At the DFT (r2SCAN) level, the (010) surface plane of TaV₂C (space group Cmcm, #63) (outermost layer C, subsurface 2 V) shows an outward relaxation of surface C atoms relative to the slab center of -0.39 Å.

According to DFT (r2SCAN), the (110) surface plane of chromium tetraphosphide (space group C2/c, #15) (outermost layer a half layer of P, subsurface P, from the bulk band edges) has a VBM depth below vacuum of 5.2 eV.